Simulation summary

* rhombohedral MgCd4Se3Te2 (R3m), (11-20) facet, t_film = 8.8 Å: PBE VBM depth below vacuum 5.57 eV
* AgCuAl, slab model of the (100) surface, t ≈ 8 Å, outermost Ag atoms replaced with Pt: r2SCAN (remark: doubtful) DOS within ~0.2 eV of EF 0.309 states/eV per atom
* Sc3AlN4 (R-3m), (11-20) surface, 7.8 Å film: PBE theoretical Eg (direct) 0.270 eV
* hexagonal MoSeTe (P-6m2), neutral Te antisite on the Mo site (Te_Mo) (next to 6 Se), 24 atoms/cell: r2SCAN+rVV10 theoretical maximum gap around the Fermi energy 0.380 eV, theoretical occupied-unoccupied gap 0.067 eV
* Al2PAs (R3m), (11-20) surface, 7.9 Å film: PBE average nearest-neighbor distance 2.381 Å, slab thickness between the outermost nuclei 6.628 Å, minimum nearest-neighbour distance 2.341 Å
* trigonal InAl2As3 (P3m1): PBEsol lattice constant a 4.113 Å, c-axis lattice parameter 10.07 Å
* trigonal Ge3Si (P3m1), (11-20) facet, film thickness: 10.0 Å, termination: H: revPBE (remark: doubtful: it includes the strain energy of another functional's geometry) surface energy referenced to the bulk and molecular H2 0.186 J/m²
* orthorhombic Pt3PdSi2 (C222), substitutional In on the Pd site (In_Pd), on 1 of 4 sublattice sites: PBE DOS within ~0.4 eV of EF 0.376 states/eV per atom
* ZnPb (Pm-3m): PBEsol DOS within ~0.2 eV of EF 0.479 states/eV per atom, mean carrier speed at the Fermi energy 12.00 10⁵ m/s
* tetragonal Ca2Au2Pb (P4/mbm), (100) facet, t_film = 4.0 Å: WC (remark: doubtful: it includes the strain energy of another functional's geometry) specific surface energy 0.89 J/m²
* Y2C electride (R-3m), (11-20) surface, 5.4 Å film: r2SCAN (remark: doubtful: it includes the strain energy of another functional's geometry) specific surface energy 1.51 J/m²
* TiVSi4 (P21/m), (010) surface, 3.6 Å film: PET-OMat-S (machine-learned potential) specific surface energy 1.62 J/m²
* NaCl-type BaO, (001) facet, t_film = 8.2 Å: r2SCAN VBM depth below vacuum 3.19 eV; vs observed: BaO (Fm-3m): ionisation energy 5 eV (photoemission threshold)
* cubic ScAg2Al (Fm-3m), (110) facet, t_film = 4.6 Å: MACE-MPA-0 (machine-learned potential) specific surface energy 1.00 J/m²
* rhombohedral Y2ScInN4 (R3m), neutral Sc antisite on the Y site (Sc_Y) (site 2 of 2), relative to the pure elements, supercell of 32 atoms: AM05 (remark: doubtful: it includes the strain energy of another functional's geometry) formation enthalpy -0.28 eV
* orthorhombic TaNi3: PBE formation energy from the elements -0.36 eV/atom
* NaTl-type LiCd (Fd-3m), (111) facet, t_film = 11.6 Å: PET-MAD-S 1.6 (machine-learned potential) specific surface energy 0.69 J/m²
* Ti, slab model of the (10-10) surface, thickness t ≈ 11 Å: PBEsol DOS within ~0.2 eV of EF 1.339 states/eV per atom
* TiNbCN (P4/mmm), Pb substituting for Nb, 1 in 8: PBEsol DOS within ~0.4 eV of EF 0.383 states/eV per atom
* B20-type RhGe, (001) facet, t_film = 4.8 Å: PBE WF 4.47 eV
* PbZnO2 (P4mm), sheet, 2 layers: r2SCAN+rVV10 (remark: doubtful) VBM depth below vacuum 4.29 eV
* trigonal InAlSbAs (P3m1): PBEsol0 theoretical Eg (direct) 1.048 eV
* monoclinic TaAsO5 (C2/c): r2SCAN average volume per atom 13.6 Å3/atom
* MgZnO2, slab model of the (11-20) surface, t_film ≈ 8 Å, surface ∥ parent {110}_cubic, outermost Mg → Ge: PBE VBM depth below vacuum 5.73 eV
* rhombohedral Sb2Se3 (R-3m): rev-vdW-DF2 (remark: doubtful: it includes the strain energy of another functional's geometry) formation energy from the elements -0.27 eV/atom; vs observed: Sb2Se3 (Pnma): formation enthalpy -127.7 kJ/mol, or -0.2647 eV/atom (298 K)
* In4As3Sb (P-43m): LDA average volume per atom 28.6 Å3/atom
* orthorhombic ScGaAlN3 (Imm2), neutral vacant N site (Va_N) (site 2 of 3), 30 atoms/cell: revPBE theoretical maximum gap around the Fermi energy 1.113 eV, theoretical occupied-unoccupied gap 0.000 eV
* monoclinic SrCa3O4 (C2/m): PBEsol lowest optical phonon frequency at Γ (imaginary shown as negative) 139.0 cm-1
* tetragonal MoWO6 (P4mm): HSE06@PBE theoretical energy gap 1.81 eV
* trigonal HfTiS2Se2 (P-3m1), substitutional Ta on the Hf site (Ta_Hf), on 1 of 4 sublattice sites: PBE+D3(BJ) (remark: doubtful) DOS within ~0.4 eV of EF 0.304 states/eV per atom
* trigonal LaY2LuO6 (P3m1), (11-20) facet, t_film = 7.4 Å: HSE06@PBE theoretical energy gap 4.27 eV
* rhombohedral CsSbF6 (R-3), (11-20) facet, t_film = 11.3 Å: r2SCAN+D3(BJ) electron affinity χ 3.76 eV